At the r²SCAN level, half-Heusler MgNiSb shows an elastic constant (C11) of 159 GPa, an elastic constant (C12) of 60.2 GPa and an elastic constant (C44) of 49.0 GPa.

According to r²SCAN, MnAu3 (space group I4/mmm) has an elastic constant (C11) of 164 GPa, an elastic constant (C12) of 121 GPa, an elastic constant (C13) of 129 GPa, an elastic constant (C33) of 167 GPa, an elastic constant (C44) of 49.5 GPa and an elastic constant (C66) of 28.8 GPa.

At the r²SCAN level, face-centered cubic Pr shows an elastic constant (C11) of 42.5 GPa, an elastic constant (C12) of 26.5 GPa and an elastic constant (C44) of 22.2 GPa.

At the r²SCAN level, Ba5GeSi2 (space group I4/mcm) shows an elastic constant (C11) of 49.7 GPa, an elastic constant (C12) of 16.2 GPa, an elastic constant (C13) of 17.2 GPa, an elastic constant (C33) of 35.8 GPa, an elastic constant (C44) of 15.4 GPa and an elastic constant (C66) of 19.5 GPa.

According to r²SCAN, Ni2HfGa (space group Fm-3m) has an elastic constant (C11) of 218 GPa, an elastic constant (C12) of 155 GPa and an elastic constant (C44) of 44.4 GPa.

At the r²SCAN level, NiRh<sub>3</sub>Zn<sub>4</sub> (space group #123) shows an elastic constant (C11) of 250 GPa, an elastic constant (C12) of 159 GPa, an elastic constant (C13) of 155 GPa, an elastic constant (C33) of 263 GPa, an elastic constant (C44) of 111 GPa and an elastic constant (C66) of 117 GPa.

At the r²SCAN+U level, NaFe2(HPO4)(PO4) (space group P-1) shows an elastic constant (C11) of 84.6 GPa, an elastic constant (C12) of 31.9 GPa, an elastic constant (C13) of 25.4 GPa, an elastic constant (C22) of 62.7 GPa, an elastic constant (C23) of 28.5 GPa and an elastic constant (C33) of 52.7 GPa.

According to r²SCAN, Sr<sub>2</sub>Ag<sub>2</sub>SeSF<sub>2</sub> (space group #99) has an elastic constant (C11) of 116 GPa, an elastic constant (C12) of 35.5 GPa, an elastic constant (C13) of 45.5 GPa, an elastic constant (C33) of 77.9 GPa, an elastic constant (C44) of 33.0 GPa and an elastic constant (C66) of 27.8 GPa.

At the r²SCAN level, LaFeZnAl<sub>2</sub> (space group #123) shows an elastic constant (C11) of 207 GPa, an elastic constant (C12) of 0.2 GPa, an elastic constant (C13) of 10.7 GPa, an elastic constant (C33) of 211 GPa, an elastic constant (C44) of 29.9 GPa and an elastic constant (C66) of 27.9 GPa.

According to r²SCAN+U, Na<sub>4</sub>CoO<sub>4</sub> (space group #2) has an elastic constant (C45) of 0.7 GPa, an elastic constant (C46) of 4.8 GPa and an elastic constant (C56) of -1.8 GPa.

At the r²SCAN level, SrLaRh4 (space group F-43m) shows an elastic constant (C11) of 179 GPa, an elastic constant (C12) of 109 GPa and an elastic constant (C44) of 52.1 GPa.

According to r²SCAN, LaCu<sub>9</sub>Ag<sub>2</sub> (space group #166) has an elastic constant (C11) of 171 GPa, an elastic constant (C12) of 91.5 GPa, an elastic constant (C13) of 88.9 GPa, an elastic constant (C33) of 193 GPa, an elastic constant (C44) of 46.9 GPa and an elastic constant (C14) of 4.2 GPa.

At the r²SCAN+rVV10 level, La<sub>4</sub>FeBi<sub>2</sub> (space group #139) shows an elastic constant (C11) of 94.1 GPa, an elastic constant (C12) of 27.2 GPa, an elastic constant (C13) of 38.1 GPa, an elastic constant (C33) of 96.7 GPa, an elastic constant (C44) of 23.2 GPa and an elastic constant (C66) of 41.2 GPa.

According to r²SCAN, Ca<sub>5</sub>Sn<sub>2</sub>P<sub>6</sub> (space group #55) has an elastic constant (C11) of 101 GPa, an elastic constant (C12) of 21.6 GPa, an elastic constant (C13) of 19.6 GPa, an elastic constant (C22) of 114 GPa, an elastic constant (C23) of 28.9 GPa and an elastic constant (C33) of 120 GPa.

According to r²SCAN+rVV10, Ba<sub>6</sub>PdS<sub>5</sub> (space group #12) has an elastic constant (C44) of 33.0 GPa, an elastic constant (C55) of 33.0 GPa, an elastic constant (C66) of 25.3 GPa, an elastic constant (C15) of -10.9 GPa, an elastic constant (C25) of 11.0 GPa and an elastic constant (C35) of 0.0 GPa.

According to r²SCAN+rVV10, CsZnAlAs2 (space group Cmme) has an elastic constant (C11) of 46.4 GPa, an elastic constant (C12) of 13.0 GPa, an elastic constant (C13) of 12.4 GPa, an elastic constant (C22) of 37.9 GPa, an elastic constant (C23) of 17.1 GPa and an elastic constant (C33) of 56.9 GPa.